Computed values

compound, system, method, selectivity
"SiO2 (ATO, 310 K, 8 bar)", "Xe/Kr mixture, 20% Xe", VASP (PBE-D3), 21.9
CAN-type GeO2 at 320 K and 6 bar, 5% Cl2 in N2, our DFT code (r2SCAN-D4), 504
ATS-type BPO4 at 400 K and 2 bar, 10% SF6 in N2, our DFT code (PBE-D4), 556